Simulation summary

GaZr3N2 in P63/mmc, (10-10) surface | r²SCAN | surface energy σ: 1.59 J/m2
CdC6O4N2H2 in No. 14 | HSE | calculated direct band gap: 3.76 eV
Sr8Pd23MoO32 in I-4m2 | r²SCAN | largest atomic magnetic moment: 0.99 μ_B | μ_0M: 0.03 T | abs((N_↑ − N_↓)/(N_↑ + N_↓)) at E_F: 24 % | lowest energy among non-FM spin configurations, referenced to FM: 10 meV per magnetic atom
Rb2Zn3F8 in No. 12 | r²SCAN+U, scaled to measurement | Mn²⁺ emission energy (r2SCAN+U): 1.99 eV
Nb2GaC MAX phase (10-10) | the study of adsorption in HSE06+D4 (starting from r²SCAN's structures) | H adsorption energy (HSE06+D4): -0.49 eV
ZrTi2N4 in Cmcm | r²SCAN | energy cost of the most favourable interchange of two atoms of different species: 1.19 eV
Ni2Ru in No. 12 | r²SCAN | K_0: 245 GPa
kyanite (Al2SiO5) in No. 2, interstitial Ga | the study of a defect (r²SCAN, against HSE06's band edges) | defect formation energy at mid-gap under the most favorable growth conditions: 5.47 eV | formation energy of the interstitial with the Fermi level at midgap, referenced to the pure element: 5.47 eV
NdSiS3 in No. 14 | HSE | formation energy per atom: -1.51 eV per atom
Ce5Si3 in P63/mcm | r²SCAN | average volume per atom: 27.4 Å³ per atom
Zr32IrTe31 in No. 8 | r²SCAN | ρ: 7.42 g/cc | decomposition energy ΔE_d (compound minus competing phases): 55 meV atom⁻¹ | E_coh: 5.04 eV per atom | N(E_F): 0.36 per eV per atom
Zr3Tc in No. 71 | r²SCAN | average volume per atom: 20.6 Å³ per atom